Simulation summary

When Ge1 Si2 (Imma) is calculated with PBEsol, the lowest ω_opt(Γ) (< 0 if imaginary) is 97.65 cm-1.
When B2 cobalt monoaluminide (Pm-3m) is calculated with SevenNet-0 (machine-learned potential), the bulk elastic modulus is 193 GPa. As measured, it has a bulk modulus of 162 GPa (CsCl type).
When delafossite PdCoO2 (under uniaxial strain of +1.2% in the [11-20] direction) is calculated with PBE, the energy difference ΔE with respect to the unstrained lattice is 0.961 meV per atom and the σ (uniaxial, tension positive) is 2.686 GPa.
When the Mo-Ag compound MoAg (Cmmm) (biaxially strained by +1% in the (100) plane) is calculated with PBE, the density of states within about 0.2 eV of the Fermi energy is 0.715 states/eV per atom, the avg. Fermi velocity v_F is 5.438 10⁵ m/s, the energy difference ΔE with respect to the unstrained lattice is 0.387 meV per atom and the average of the two in-plane principal stresses (tension taken as positive) is 0.439 GPa.